We ran r²SCAN on AlLa$_{3}$S$_{7}$Zn [No. 173] (at 300 K) and found that its phonon thermal conductivity (κ$_{ph}$) is 1.8 W/m·K, its phonon thermal conductivity of the isotopically pure crystal is 1.8 W/m·K, its polycrystalline lattice thermal conductivity (100 nm grain size) is 1.3 W/m·K, its lattice heat diffusivity is 1.1 mm²/s, its isochoric volumetric heat capacity is 1.62 MJ/(m³ K) and its heat-capacity-weighted anharmonic linewidth (% of frequency) is 1.8.
When CdCu$_{2}$GeSTe$_{3}$ [No. 8] (at 300 K) is calculated with r2SCAN+rVV10, the phonon thermal conductivity (κ$_{ph}$) is 3.9 W/m·K, the phonon thermal conductivity of the isotopically pure crystal is 3.9 W/m·K, the polycrystalline lattice thermal conductivity (100 nm grain size) is 1.9 W/m·K, the lattice heat diffusivity is 2.5 mm²/s, the isochoric volumetric heat capacity is 1.53 MJ/(m³ K) and the heat-capacity-weighted anharmonic linewidth (% of frequency) is 2.0.
We ran r²SCAN on O$_{4}$PdSe [No. 15] (at 300 K) and found that its phonon thermal conductivity (κ$_{ph}$) is 5.0 W/m·K, its phonon thermal conductivity of the isotopically pure crystal is 5.0 W/m·K, its polycrystalline lattice thermal conductivity (100 nm grain size) is 3.6 W/m·K, its lattice heat diffusivity is 2.5 mm²/s, its isochoric volumetric heat capacity is 1.97 MJ/(m³ K) and its heat-capacity-weighted anharmonic linewidth (% of frequency) is 2.9.
We ran r2SCAN+rVV10 on BiMgO2F [P4mm] (at 600 K) and found that its lattice thermal conductivity along the a axis is 4.4 W/m·K, its lattice thermal conductivity along the b axis is 4.4 W/m·K and its κ$_{L}$,c is 1.6 W/m·K.
When Cl$_{9}$Cs$_{3}$Mo$_{2}$ [No. 194] (at 300 K) is calculated with r2SCAN+U+rVV10, the lattice thermal conductivity along the a axis is 0.59 W/m·K, the lattice thermal conductivity along the b axis is 0.59 W/m·K and the κ$_{L}$,c is 0.55 W/m·K.
We ran r2SCAN+rVV10 on Cs2MnSe2 [Ibam] (at 300 K) and found that its phonon thermal conductivity (κ$_{ph}$) is 0.79 W/m·K, its phonon thermal conductivity of the isotopically pure crystal is 0.80 W/m·K, its polycrystalline lattice thermal conductivity (100 nm grain size) is 0.68 W/m·K, its lattice heat diffusivity is 0.70 mm²/s, its isochoric volumetric heat capacity is 1.13 MJ/(m³ K) and its heat-capacity-weighted anharmonic linewidth (% of frequency) is 3.8.
When Cl$_{2}$Zn [No. 122] (at 300 K) is calculated with r2SCAN+rVV10, the lattice thermal conductivity along the a axis is 0.95 W/m·K, the lattice thermal conductivity along the b axis is 0.95 W/m·K and the κ$_{L}$,c is 1.6 W/m·K.
When AsLaP$_{4}$ [No. 11] (at 600 K) is calculated with r²SCAN, the lattice thermal conductivity along the a axis is 1.4 W/m·K, the lattice thermal conductivity along the b axis is 2.7 W/m·K and the κ$_{L}$,c is 2.2 W/m·K.
We ran r²SCAN on Co$_{2}$N$_{4}$Sr$_{5}$ [No. 130] (at 300 K) and found that its phonon thermal conductivity (κ$_{ph}$) is 2.3 W/m·K, its phonon thermal conductivity of the isotopically pure crystal is 2.3 W/m·K, its polycrystalline lattice thermal conductivity (100 nm grain size) is 1.6 W/m·K, its lattice heat diffusivity is 1.3 mm²/s, its isochoric volumetric heat capacity is 1.72 MJ/(m³ K) and its heat-capacity-weighted anharmonic linewidth (% of frequency) is 3.3.
We ran r2SCAN+U on CoTeO4 [P21/c] (at 600 K) and found that its phonon thermal conductivity (κ$_{ph}$) is 7.6 W/m·K, its phonon thermal conductivity of the isotopically pure crystal is 7.7 W/m·K, its polycrystalline lattice thermal conductivity (100 nm grain size) is 5.8 W/m·K, its lattice heat diffusivity is 2.3 mm²/s, its isochoric volumetric heat capacity is 3.39 MJ/(m³ K) and its heat-capacity-weighted anharmonic linewidth (% of frequency) is 2.4.
We ran r2SCAN+U on perovskite CrLuO$_{3}$ (at 300 K) and found that its phonon thermal conductivity (κ$_{ph}$) is 8.1 W/m·K, its phonon thermal conductivity of the isotopically pure crystal is 8.1 W/m·K, its polycrystalline lattice thermal conductivity (100 nm grain size) is 4.6 W/m·K, its lattice heat diffusivity is 2.7 mm²/s, its isochoric volumetric heat capacity is 2.95 MJ/(m³ K) and its heat-capacity-weighted anharmonic linewidth (% of frequency) is 1.5.
We ran r2SCAN+U on CaCr2O4 [Pnma] (at 300 K) and found that its phonon thermal conductivity (κ$_{ph}$) is 20 W/m·K, its phonon thermal conductivity of the isotopically pure crystal is 21 W/m·K, its polycrystalline lattice thermal conductivity (100 nm grain size) is 12 W/m·K, its lattice heat diffusivity is 6.8 mm²/s, its isochoric volumetric heat capacity is 2.99 MJ/(m³ K) and its heat-capacity-weighted anharmonic linewidth (% of frequency) is 0.69.
We ran r2SCAN+U on CaO$_{6}$Sc$_{2}$V [No. 1] (at 300 K) and found that its lattice thermal conductivity along the a axis is 6.0 W/m·K, its lattice thermal conductivity along the b axis is 5.8 W/m·K and its κ$_{L}$,c is 5.7 W/m·K.
We ran r2SCAN+rVV10 on Cs$_{2}$Se$_{3}$Zr [No. 63] (at 300 K) and found that its phonon thermal conductivity (κ$_{ph}$) is 0.57 W/m·K, its phonon thermal conductivity of the isotopically pure crystal is 0.58 W/m·K, its polycrystalline lattice thermal conductivity (100 nm grain size) is 0.53 W/m·K, its lattice heat diffusivity is 0.52 mm²/s, its isochoric volumetric heat capacity is 1.09 MJ/(m³ K) and its heat-capacity-weighted anharmonic linewidth (% of frequency) is 7.2.
When AlBO$_{4}$Sr [No. 56] (at 600 K) is calculated with r²SCAN, the phonon thermal conductivity (κ$_{ph}$) is 1.3 W/m·K, the phonon thermal conductivity of the isotopically pure crystal is 1.3 W/m·K, the polycrystalline lattice thermal conductivity (100 nm grain size) is 1.3 W/m·K, the lattice heat diffusivity is 0.48 mm²/s, the isochoric volumetric heat capacity is 2.70 MJ/(m³ K) and the heat-capacity-weighted anharmonic linewidth (% of frequency) is 6.2.
We ran r²SCAN on Zn2InCr3S8 [R-3m] (at 600 K) and found that its lattice thermal conductivity along the a axis is 5.5 W/m·K, its lattice thermal conductivity along the b axis is 5.5 W/m·K and its κ$_{L}$,c is 4.9 W/m·K.
When Ca2Al2Se5 [P-3m1] (at 600 K) is calculated with r2SCAN+rVV10, the lattice thermal conductivity along the a axis is 5.2 W/m·K, the lattice thermal conductivity along the b axis is 5.2 W/m·K and the κ$_{L}$,c is 0.66 W/m·K.
When BaGa$_{2}$GeS$_{6}$ [No. 1] (at 600 K) is calculated with r²SCAN, the phonon thermal conductivity (κ$_{ph}$) is 0.55 W/m·K, the phonon thermal conductivity of the isotopically pure crystal is 0.56 W/m·K, the polycrystalline lattice thermal conductivity (100 nm grain size) is 0.51 W/m·K, the lattice heat diffusivity is 0.33 mm²/s, the isochoric volumetric heat capacity is 1.70 MJ/(m³ K) and the heat-capacity-weighted anharmonic linewidth (% of frequency) is 5.8.
When AlClO [No. 29] (at 300 K) is calculated with r2SCAN+rVV10, the phonon thermal conductivity (κ$_{ph}$) is 5.8 W/m·K, the phonon thermal conductivity of the isotopically pure crystal is 5.9 W/m·K, the polycrystalline lattice thermal conductivity (100 nm grain size) is 5.2 W/m·K, the lattice heat diffusivity is 3.5 mm²/s, the isochoric volumetric heat capacity is 1.66 MJ/(m³ K) and the heat-capacity-weighted anharmonic linewidth (% of frequency) is 2.4.
When IrPS [No. 198] (at 300 K) is calculated with r²SCAN, the phonon thermal conductivity (κ$_{ph}$) is 52 W/m·K, the phonon thermal conductivity of the isotopically pure crystal is 53 W/m·K, the polycrystalline lattice thermal conductivity (100 nm grain size) is 17 W/m·K, the lattice heat diffusivity is 23 mm²/s, the isochoric volumetric heat capacity is 2.25 MJ/(m³ K) and the heat-capacity-weighted anharmonic linewidth (% of frequency) is 0.18.
When Ba$_{2}$O$_{9}$P$_{2}$Te [No. 2] (at 600 K) is calculated with r²SCAN, the phonon thermal conductivity (κ$_{ph}$) is 0.91 W/m·K, the phonon thermal conductivity of the isotopically pure crystal is 0.91 W/m·K, the polycrystalline lattice thermal conductivity (100 nm grain size) is 0.84 W/m·K, the lattice heat diffusivity is 0.38 mm²/s, the isochoric volumetric heat capacity is 2.39 MJ/(m³ K) and the heat-capacity-weighted anharmonic linewidth (% of frequency) is 8.0.
When CrO$_{6}$OsSr$_{2}$ [No. 148] (at 300 K) is calculated with r2SCAN+U, the lattice thermal conductivity along the a axis is 3.6 W/m·K, the lattice thermal conductivity along the b axis is 3.6 W/m·K and the κ$_{L}$,c is 3.9 W/m·K.
We ran r²SCAN on Ba$_{2}$HfN$_{4}$Zr [No. 99] (at 600 K) and found that its lattice thermal conductivity along the a axis is 3.1 W/m·K, its lattice thermal conductivity along the b axis is 3.1 W/m·K and its κ$_{L}$,c is 1.9 W/m·K.
When In$_{2}$Se$_{5}$ [No. 87] (at 300 K) is calculated with r2SCAN+rVV10, the lattice thermal conductivity along the a axis is 2.2 W/m·K, the lattice thermal conductivity along the b axis is 2.2 W/m·K and the κ$_{L}$,c is 3.0 W/m·K.
When Mn$_{2}$P$_{2}$S$_{7}$ [No. 5] (at 300 K) is calculated with r²SCAN, the phonon thermal conductivity (κ$_{ph}$) is 2.2 W/m·K, the phonon thermal conductivity of the isotopically pure crystal is 2.2 W/m·K, the polycrystalline lattice thermal conductivity (100 nm grain size) is 1.5 W/m·K, the lattice heat diffusivity is 1.4 mm²/s, the isochoric volumetric heat capacity is 1.56 MJ/(m³ K) and the heat-capacity-weighted anharmonic linewidth (% of frequency) is 2.2.
When O$_{3}$Te [No. 52] (at 300 K) is calculated with r²SCAN, the phonon thermal conductivity (κ$_{ph}$) is 22 W/m·K, the phonon thermal conductivity of the isotopically pure crystal is 23 W/m·K, the polycrystalline lattice thermal conductivity (100 nm grain size) is 9.8 W/m·K, the lattice heat diffusivity is 9.9 mm²/s, the isochoric volumetric heat capacity is 2.26 MJ/(m³ K) and the heat-capacity-weighted anharmonic linewidth (% of frequency) is 0.95.
We ran r2SCAN+rVV10 on P$_{2}$RbS$_{7}$V [No. 5] (at 600 K) and found that its lattice thermal conductivity along the a axis is 0.84 W/m·K, its lattice thermal conductivity along the b axis is 0.49 W/m·K and its κ$_{L}$,c is 0.29 W/m·K.
We ran r²SCAN on LaO$_{4}$Sb [No. 15] (at 600 K) and found that its lattice thermal conductivity along the a axis is 4.3 W/m·K, its lattice thermal conductivity along the b axis is 3.1 W/m·K and its κ$_{L}$,c is 4.3 W/m·K.
We ran r²SCAN on AlB2-type TaB2 [P6/mmm] (at 600 K) (remark: metallic, and in good metals electrons carry most of the heat; by r2SCAN, their part is 62 W/(m K) at 300 K; the lattice part leaves out scattering by electrons, so may be too high) and found that its phonon thermal conductivity (κ$_{ph}$) is 19 W/m·K, its phonon thermal conductivity of the isotopically pure crystal is 20 W/m·K, its polycrystalline lattice thermal conductivity (100 nm grain size) is 14 W/m·K, its lattice heat diffusivity is 4.6 mm²/s, its isochoric volumetric heat capacity is 4.02 MJ/(m³ K) and its heat-capacity-weighted anharmonic linewidth (% of frequency) is 1.3.
We ran r2SCAN+U on AlMnO$_{5}$Y [No. 55] (at 300 K) and found that its lattice thermal conductivity along the a axis is 12 W/m·K, its lattice thermal conductivity along the b axis is 16 W/m·K and its κ$_{L}$,c is 17 W/m·K.
When Cu$_{3}$F$_{7}$Na [No. 15] (at 300 K) is calculated with r²SCAN, the lattice thermal conductivity along the a axis is 2.0 W/m·K, the lattice thermal conductivity along the b axis is 1.2 W/m·K and the κ$_{L}$,c is 2.3 W/m·K.
When B$_{2}$NiO$_{6}$Sn [No. 148] (at 600 K) is calculated with r2SCAN+U, the phonon thermal conductivity (κ$_{ph}$) is 8.0 W/m·K, the phonon thermal conductivity of the isotopically pure crystal is 8.3 W/m·K, the polycrystalline lattice thermal conductivity (100 nm grain size) is 5.7 W/m·K, the lattice heat diffusivity is 2.2 mm²/s, the isochoric volumetric heat capacity is 3.68 MJ/(m³ K) and the heat-capacity-weighted anharmonic linewidth (% of frequency) is 1.9.